Simulation summary

compound; case; method; remark; result
InGaZnO4 (amorphous, low density, 5.24 g/cm³); "O atom (bonded to 1 In and 2 Zn; 3.32 Å from the defect) at interstitial H (charge +1; as a hydroxyl; nearest metals Zn at 2.5 Å, Zn at 2.6 Å, Zn at 2.6 Å, In at 2.7 Å and In at 3.2 Å)"; LAK on r²SCAN geometries; "such values missed their lab check; a learned potential made the glass; includes a lasting rearrangement of the glass"; quadrupole coupling C_Q of ¹⁷O 4.56 MHz
amorphous In-Ga-Zn oxide (In:Ga:Zn = 5:1:3); "O atom (bonded to 4 In; 3.11 Å from the defect) at an O vacancy (charge 0; the missing O was bonded to 2 In and 1 Zn; nearest metals In at 1.4 Å, In at 2.1 Å, Zn at 2.2 Å, In at 3.2 Å and Zn at 3.3 Å)"; HSE06 on r²SCAN geometries; "such values missed their lab check; a learned potential made the glass"; quadrupole coupling C_Q of ¹⁷O 2.52 MHz
amorphous mixed oxide of indium, gallium and zinc in the atomic proportions 3:1:2; "O atom (bonded to 2 In and 1 Ga; 3.57 Å from the defect) at interstitial H (charge -1; as a hydroxyl; nearest metals Ga at 2.5 Å, In at 2.8 Å, Zn at 2.8 Å, Zn at 3.2 Å and Ga at 3.3 Å)"; r2SCAN meta-GGA; "such values missed their lab check; a learned potential made the glass; it may ionize in a larger cell; metals trap two of the electrons, and in HSE06 such forms are almost never as stable as charge +1"; "quadrupole coupling C_Q of ¹⁷O 3.99 MHz; field-gradient asymmetry η 0.78"
amorphous mixed oxide of indium, gallium and zinc in the atomic proportions 3:2:1; "O atom (bonded to 4 In; 2.64 Å from the defect) at an O vacancy holding two H (charge 0; as two H on metals; the missing O was bonded to 2 In and 1 Zn; nearest metals In at 2.0 Å, Zn at 2.3 Å, In at 2.4 Å, Ga at 2.8 Å and Ga at 3.4 Å)"; HSE06 on r²SCAN geometries; "such values missed their lab check; a learned potential made the glass"; quadrupole coupling C_Q of ¹⁷O 3.04 MHz